{"formula": "calcium cadmium copper oxide Ca₄Cd₃CuO₈", "sg": "#139", "xc": "AM05", "remark": "doubtful: it includes the strain energy of another functional's geometry", "alloy formation enthalpy from the P4/mmm parent compounds CaCuO₂ and CaCdO₂ [meV/atom]": 10.38}